With LDA, we obtain for AgZn2AlS3O (Cm) a mixing energy relative to AgZn₂AlS₄ and AgZn₂AlO₄ in the I4̄2m structure of 38.48 meV/atom.